r2SCAN+rVV10 gives C13H14BN3O (space group P1) an elastic modulus c$_{44}$ of 5.6 GPa, an elastic modulus c$_{55}$ of 8.1 GPa, an elastic modulus c$_{66}$ of 4.6 GPa, an elastic modulus c$_{14}$ of -1.6 GPa, an elastic modulus c$_{15}$ of -0.6 GPa and an elastic modulus c$_{16}$ of 0.1 GPa. r2SCAN+rVV10 predicts that Sr3PN (space group Pm-3m) has an elastic modulus c$_{11}$ of 132 GPa, an elastic modulus c$_{12}$ of 17.2 GPa and an elastic modulus c$_{44}$ of 37.1 GPa. r2SCAN predicts that MgTaPd$_6$ (space group P4/mmm) has an elastic modulus c$_{11}$ of 241 GPa, an elastic modulus c$_{12}$ of 151 GPa, an elastic modulus c$_{13}$ of 139 GPa, an elastic modulus c$_{33}$ of 224 GPa, an elastic modulus c$_{44}$ of 102 GPa and an elastic modulus c$_{66}$ of 106 GPa. r2SCAN predicts that ordered Ta$_{1.5}$Nb$_{0.5}$W (space group P4/mmm) has an elastic modulus c$_{11}$ of 330 GPa, an elastic modulus c$_{12}$ of 185 GPa, an elastic modulus c$_{13}$ of 173 GPa, an elastic modulus c$_{33}$ of 319 GPa, an elastic modulus c$_{44}$ of 54.3 GPa and an elastic modulus c$_{66}$ of 46.3 GPa. r2SCAN gives Hf$_3$Cu$_4$ (space group I4/mmm) an elastic modulus c$_{11}$ of 193 GPa, an elastic modulus c$_{12}$ of 106 GPa, an elastic modulus c$_{13}$ of 114 GPa, an elastic modulus c$_{33}$ of 211 GPa, an elastic modulus c$_{44}$ of 66.2 GPa and an elastic modulus c$_{66}$ of 92.2 GPa. r2SCAN predicts that Y$_3$Pt$_2$Si$_3$ (space group Cmcm) has an elastic modulus c$_{11}$ of 231 GPa, an elastic modulus c$_{12}$ of 80.7 GPa, an elastic modulus c$_{13}$ of 69.1 GPa, an elastic modulus c$_{22}$ of 204 GPa, an elastic modulus c$_{23}$ of 56.6 GPa and an elastic modulus c$_{33}$ of 184 GPa. r2SCAN predicts that TaWB3 (space group Cmcm) has an elastic modulus c$_{44}$ of 233 GPa, an elastic modulus c$_{55}$ of 260 GPa and an elastic modulus c$_{66}$ of 245 GPa. r2SCAN predicts that La$_3$Al$_2$Si$_4$ (space group C2/m) has an elastic modulus c$_{44}$ of 50.4 GPa, an elastic modulus c$_{55}$ of 40.6 GPa, an elastic modulus c$_{66}$ of 52.6 GPa, an elastic modulus c$_{15}$ of -16.7 GPa, an elastic modulus c$_{25}$ of -10.4 GPa and an elastic modulus c$_{35}$ of -5.8 GPa. r2SCAN gives NiRhSe$_6$ (space group P$\bar{1}$) an elastic modulus c$_{44}$ of 12.3 GPa, an elastic modulus c$_{55}$ of 22.3 GPa, an elastic modulus c$_{66}$ of 49.2 GPa, an elastic modulus c$_{14}$ of -0.5 GPa, an elastic modulus c$_{15}$ of -9.7 GPa and an elastic modulus c$_{16}$ of -1.0 GPa. r2SCAN predicts that Nb$_6$FeGa$_2$ (space group P$\bar{6}$2m) has an elastic modulus c$_{11}$ of 284 GPa, an elastic modulus c$_{12}$ of 103 GPa, an elastic modulus c$_{13}$ of 131 GPa, an elastic modulus c$_{33}$ of 245 GPa and an elastic modulus c$_{44}$ of 86.8 GPa. r2SCAN predicts that YAsS (space group I4/mmm) has an elastic modulus c$_{11}$ of 187 GPa, an elastic modulus c$_{12}$ of 65.8 GPa, an elastic modulus c$_{13}$ of 39.7 GPa, an elastic modulus c$_{33}$ of 171 GPa, an elastic modulus c$_{44}$ of 45.1 GPa and an elastic modulus c$_{66}$ of 90.0 GPa. r2SCAN+rVV10 predicts that In$_2$Te$_3$ (space group Cc) has an elastic modulus c$_{46}$ of 0.1 GPa. r2SCAN+rVV10 predicts that BiF$_5$ (space group I4/m) has an elastic modulus c$_{16}$ of 2.5 GPa. r2SCAN+U predicts that Tl$_4$VF$_7$ (space group C2/m) has an elastic modulus c$_{11}$ of 33.5 GPa, an elastic modulus c$_{12}$ of 20.5 GPa, an elastic modulus c$_{13}$ of 19.2 GPa, an elastic modulus c$_{22}$ of 82.6 GPa, an elastic modulus c$_{23}$ of 19.2 GPa and an elastic modulus c$_{33}$ of 33.6 GPa. r2SCAN predicts that ScZr$_2$NbC$_4$ (space group P2/m) has an elastic modulus c$_{46}$ of 8.3 GPa. r2SCAN predicts that Mn$_2$IrAl (space group F$\bar{4}$3m) (remark: elastically unstable) has an elastic modulus c$_{11}$ of 145 GPa, an elastic modulus c$_{12}$ of 148 GPa and an elastic modulus c$_{44}$ of 134 GPa. r2SCAN predicts that delafossite PdRhO$_2$ has an elastic modulus c$_{11}$ of 251 GPa, an elastic modulus c$_{12}$ of 128 GPa, an elastic modulus c$_{13}$ of 164 GPa, an elastic modulus c$_{33}$ of 460 GPa, an elastic modulus c$_{44}$ of 43.6 GPa and an elastic modulus c$_{14}$ of -8.2 GPa. r2SCAN gives Ag$_2$Zn$_9$Ga (space group P4/mmm) (remark: elastically unstable) an elastic modulus c$_{11}$ of 120 GPa, an elastic modulus c$_{12}$ of 82.7 GPa, an elastic modulus c$_{13}$ of 68.6 GPa, an elastic modulus c$_{33}$ of 131 GPa, an elastic modulus c$_{44}$ of -32.8 GPa and an elastic modulus c$_{66}$ of -0.1 GPa. r2SCAN predicts that Ho2S3 (space group P21/m) has an elastic modulus c$_{11}$ of 140 GPa, an elastic modulus c$_{12}$ of 44.2 GPa, an elastic modulus c$_{13}$ of 58.4 GPa, an elastic modulus c$_{22}$ of 126 GPa, an elastic modulus c$_{23}$ of 45.5 GPa and an elastic modulus c$_{33}$ of 111 GPa. r2SCAN+rVV10 gives PtNb$_8$S$_{20}$ (space group C2/m) an elastic modulus c$_{46}$ of -11.6 GPa. r2SCAN predicts that V2W4Mo (space group P1) has an elastic modulus c$_{45}$ of 12.7 GPa, an elastic modulus c$_{46}$ of -8.8 GPa and an elastic modulus c$_{56}$ of 4.5 GPa. r2SCAN predicts that Sr$_2$AgGe$_3$ (space group Fmmm) has an elastic modulus c$_{44}$ of 29.1 GPa, an elastic modulus c$_{55}$ of 49.2 GPa and an elastic modulus c$_{66}$ of 29.1 GPa. r2SCAN+rVV10 predicts that CsCuS$_6$ (space group P$\bar{1}$) has an elastic modulus c$_{11}$ of 27.8 GPa, an elastic modulus c$_{12}$ of 10.9 GPa, an elastic modulus c$_{13}$ of 14.0 GPa, an elastic modulus c$_{22}$ of 34.8 GPa, an elastic modulus c$_{23}$ of 13.9 GPa and an elastic modulus c$_{33}$ of 38.7 GPa. r2SCAN predicts that V$_2$RuGa (space group Immm) has an elastic modulus c$_{11}$ of 256 GPa, an elastic modulus c$_{12}$ of 103 GPa, an elastic modulus c$_{13}$ of 172 GPa, an elastic modulus c$_{22}$ of 243 GPa, an elastic modulus c$_{23}$ of 110 GPa and an elastic modulus c$_{33}$ of 313 GPa. r2SCAN gives Sc$_4$O (space group Pm$\bar{3}$m) an elastic modulus c$_{11}$ of 122 GPa, an elastic modulus c$_{12}$ of 64.7 GPa and an elastic modulus c$_{44}$ of 74.2 GPa. r2SCAN gives Mn$_2$Rh$_3$Pt$_4$ (space group C2/m) an elastic modulus c$_{46}$ of 2.9 GPa. r2SCAN predicts that CoPd$_5$Se (space group P4/mmm) has an elastic modulus c$_{11}$ of 208 GPa, an elastic modulus c$_{12}$ of 123 GPa, an elastic modulus c$_{13}$ of 130 GPa, an elastic modulus c$_{33}$ of 188 GPa, an elastic modulus c$_{44}$ of 60.8 GPa and an elastic modulus c$_{66}$ of 63.5 GPa. r2SCAN gives La$_2$Ru$_{12}$P$_7$ (space group P$\bar{6}$) an elastic modulus c$_{11}$ of 363 GPa, an elastic modulus c$_{12}$ of 189 GPa, an elastic modulus c$_{13}$ of 155 GPa, an elastic modulus c$_{33}$ of 321 GPa and an elastic modulus c$_{44}$ of 136 GPa. r2SCAN gives Y$_2$Ag$_2$Si$_3$ (space group Cmcm) an elastic modulus c$_{11}$ of 167 GPa, an elastic modulus c$_{12}$ of 53.3 GPa, an elastic modulus c$_{13}$ of 75.5 GPa, an elastic modulus c$_{22}$ of 202 GPa, an elastic modulus c$_{23}$ of 65.5 GPa and an elastic modulus c$_{33}$ of 172 GPa. r2SCAN predicts that Ti$_4$NbIr$_3$ (space group Pmmm) has an elastic modulus c$_{44}$ of 123 GPa, an elastic modulus c$_{55}$ of 85.4 GPa and an elastic modulus c$_{66}$ of 88.1 GPa. r2SCAN predicts that Cu$_2$MnSnTe$_2$S$_2$ (space group C2) has an elastic modulus c$_{11}$ of 86.6 GPa, an elastic modulus c$_{12}$ of 48.8 GPa, an elastic modulus c$_{13}$ of 39.6 GPa, an elastic modulus c$_{22}$ of 74.8 GPa, an elastic modulus c$_{23}$ of 50.2 GPa and an elastic modulus c$_{33}$ of 87.5 GPa. r2SCAN predicts that BaPtSi$_2$ (space group Pmmn) has an elastic modulus c$_{44}$ of 43.2 GPa, an elastic modulus c$_{55}$ of 9.8 GPa and an elastic modulus c$_{66}$ of 55.4 GPa.